Calculated properties

Within r2SCAN, Co₂Mn₃O₈ (Pmn2₁) (remark: the magnetic order is undecided) is found to have a maximum atomic magnetic moment μ_max of 2.49 Bohr magnetons, a J_s of 0.27 T and an E(lowest non-FM order) − E(FM) of -93 meV per magnetic atom. Within r2SCAN+U, Mn₂FeTaO₆ (R3) is found to have an average volume per atom of 11.2 A^3/atom. NiFeOF₃ (Pmn2₁) was studied in r2SCAN+rVV10, where its formation energy equals -2.21 eV atom⁻¹. Within r2SCAN, Zr₆RuSn₂ (P6̄) is found to have a formation energy of -0.43 eV atom⁻¹. Within r2SCAN, Pd3Te2 (Cmcm) is found to have a formation energy of -0.34 eV atom⁻¹. Na₂NiFeO₄ (P2/m) was studied in r2SCAN, where its total magnetic moment per atom equals 0.38 μB per atom. Within HSE06, calcium orthovanadate (R3̄m) is found to have a calculated bandgap energy of 5.04 eV. When Ca3V2O8 (R3c) is measured, the optical gap is 3.5 eV (fundamental absorption boundary, optical absorption). Tl₃O₃F (Pm) was studied in r2SCAN+rVV10, where its average volume per atom equals 18.4 A^3/atom. LiNbN2 (P2/m) was studied in r2SCAN+rVV10, where its total magnetic moment per atom equals 0.00 μB per atom. Within r2SCAN+rVV10, PuOF₂ (P6₃/mmc) is found to have a ρ_calc of 10.53 g/cm³ and a cohesive energy of 5.83 eV atom⁻¹. Rb₂NaMnCl₆ (P2₁/c) was studied in PBE+U, where its formation energy equals -1.77 eV atom⁻¹. Within HSE06+D3, EuB2O3F2 (P321) is found to have an average volume per atom of 9.6 A^3/atom.